First-principles data

- rhombohedral Ni2Bi3 [R-3c]: r2SCAN+rVV10, for the best-conducting or the mean polarisation ħω_p of the lowest plasmon (most conductive polarisation or polarisation average) 15.85 eV